Calculated properties

Calculations on cubic SrTiO3 (Pm-3m) doped with Nb on 3.7% of the Ti sites (6.2×10²⁰ cm⁻³) (neutral dopants arranged periodically, fixed undoped r2SCAN cell, without spin-orbit interaction) with TASK on r2SCAN geometries (remark: not checked against measurements; forms that distort the whole host were lower) yield a doping-induced valence band edge shift (aligned at the host cores) of -0.047 eV, a spectral weight retained by the valence band edge of 100 %, a projection of the VBM state onto Nb of 0.0 %, an energy shift of the bottom of the conduction band on doping, with the cores of the host atoms lined up of 0.013 eV, a Bloch character retained by the conduction band edge of 95 % and a CBM weight on Nb of 5.0 %.
With LAK on r2SCAN geometries, we obtain for GaSb (F-43m) at a substitutional Sn doping level of 5.5×10²⁰ cm⁻³ (Sb-site dopant fraction x = 3.12%) (ordered doping with neutral centers, lattice parameters constrained to undoped r2SCAN+rVV10 values, excluding spin-orbit coupling) (remark: not checked against measurements) a doping-induced valence band edge shift (aligned at the host cores) of 0.101 eV, a spectral weight retained by the valence band edge of 97 %, a projection of the VBM state onto Sn of 4.1 %, an energy shift of the bottom of the conduction band on doping, with the cores of the host atoms lined up of 0.068 eV, a Bloch character retained by the conduction band edge of 99 % and a CBM weight on Sn of 0.6 %.
With LAK on r2SCAN geometries, we obtain for InSb (F-43m) at a substitutional Y doping level of 4.5×10²⁰ cm⁻³ (In-site dopant fraction x = 3.12%) (ordered doping with neutral centers, lattice parameters constrained to undoped r2SCAN+rVV10 values, excluding spin-orbit coupling) (remark: not checked against measurements) a doping-induced valence band edge shift (aligned at the host cores) of -0.067 eV, a spectral weight retained by the valence band edge of 96 %, a projection of the VBM state onto Y of 2.4 %, an energy shift of the bottom of the conduction band on doping, with the cores of the host atoms lined up of 0.072 eV, a Bloch character retained by the conduction band edge of 91 % and a CBM weight on Y of 0.2 %.
Calculations on Re-substituted 2H-WSe2 (P63/mmc, 12.5% of the W sublattice, 2.0×10²¹ dopants/cm³) (bulk, neutral dopants in a periodic supercell, pristine r2SCAN+rVV10 lattice constants, C2v site symmetry, SOC neglected) with TASK on r2SCAN+rVV10 geometries (remark: not checked against measurements; another form is close in energy, and other methods may prefer it; its carriers are neither clearly free nor bound) yield a doping-induced valence band edge shift (aligned at the host cores) of -0.113 eV, a spectral weight retained by the valence band edge of 95 % and a projection of the VBM state onto Re of 7.3 %.
Calculations on AlSb (F-43m) at a substitutional Zn doping level of 5.4×10²⁰ cm⁻³ (Al-site dopant fraction x = 3.12%) (ordered doping with neutral centers, lattice parameters constrained to undoped r2SCAN+rVV10 values, excluding spin-orbit coupling) with r2SCAN (remark: not checked against measurements) yield a doping-induced valence band edge shift (aligned at the host cores) of 0.088 eV, a spectral weight retained by the valence band edge of 96 %, a projection of the VBM state onto Zn of 1.6 %, an energy shift of the bottom of the conduction band on doping, with the cores of the host atoms lined up of 0.052 eV, a Bloch character retained by the conduction band edge of 99 % and a CBM weight on Zn of 0.8 %.
Calculations on Zr-substituted GaN (P63mc, Ga-site dopant fraction 2.78%, dopant concentration 1.2×10²¹ cm⁻³) (neutral dopants arranged periodically, fixed undoped r2SCAN cell, without spin-orbit interaction) with HSE06 on r2SCAN geometries (remark: not checked against measurements) yield a doping-induced valence band edge shift (aligned at the host cores) of -0.078 eV, a spectral weight retained by the valence band edge of 92 %, a projection of the VBM state onto Zr of 0.3 %, an energy shift of the bottom of the conduction band on doping, with the cores of the host atoms lined up of -0.111 eV, a Bloch character retained by the conduction band edge of 98 % and a CBM weight on Zr of 0.5 %.
With TASK on r2SCAN geometries, we obtain for GaAlAs2 (P-4m2) with Si on 12.5% of the Ga sites (1.4×10²¹ cm⁻³) (ordered alloy, periodic array of neutral dopants, at the undoped r2SCAN lattice, no spin-orbit coupling) (remark: not checked against measurements) a doping-induced valence band edge shift (aligned at the host cores) of -0.096 eV, a spectral weight retained by the valence band edge of 97 %, a projection of the VBM state onto Si of 0.6 %, an energy shift of the bottom of the conduction band on doping, with the cores of the host atoms lined up of -0.212 eV, a Bloch character retained by the conduction band edge of 96 % and a CBM weight on Si of 7.6 %.
With r2SCAN on r2SCAN+rVV10 geometries, we obtain for 2H-MoTe2 (P63/mmc) with a substitutional Sb_Te density of 2.6×10²⁰ cm⁻³ (1% of the Te sublattice) (bulk layered host at its undoped r2SCAN+rVV10 lattice constants, regularly spaced neutral dopants, without spin-orbit effects) (remark: not checked against measurements) a doping-induced valence band edge shift (aligned at the host cores) of 0.034 eV, a spectral weight retained by the valence band edge of 94 %, a projection of the VBM state onto Sb of 3.0 %, an energy shift of the bottom of the conduction band on doping, with the cores of the host atoms lined up of 0.011 eV, a Bloch character retained by the conduction band edge of 99 % and a CBM weight on Sb of 0.1 %.
Calculations on cubic BN (F-43m) with C on 1.56% of the B sites (1.3×10²¹ cm⁻³) (periodic array of neutral dopants, at the undoped r2SCAN lattice, site symmetry 3m, no spin-orbit coupling) with r2SCAN (remark: not checked against measurements) yield a doping-induced valence band edge shift (aligned at the host cores) of 0.051 eV, a spectral weight retained by the valence band edge of 85 %, a projection of the VBM state onto C of 0.6 %, a VB edge exchange splitting (minority spin minus majority spin) of 0.037 eV, an energy shift of the bottom of the conduction band on doping, with the cores of the host atoms lined up of 0.004 eV and a Bloch character retained by the conduction band edge of 93 %.
With LAK on r2SCAN geometries, we obtain for CdTe (F-43m) with N on 6.25% of the Te sites (9.0×10²⁰ cm⁻³) (periodic array of neutral dopants, at the undoped r2SCAN+rVV10 lattice, no spin-orbit coupling) (remark: not checked against measurements) a doping-induced valence band edge shift (aligned at the host cores) of 0.005 eV, a spectral weight retained by the valence band edge of 91 %, a projection of the VBM state onto N of 4.5 %, an energy shift of the bottom of the conduction band on doping, with the cores of the host atoms lined up of -0.380 eV, a Bloch character retained by the conduction band edge of 84 % and a CBM weight on N of 4.3 %.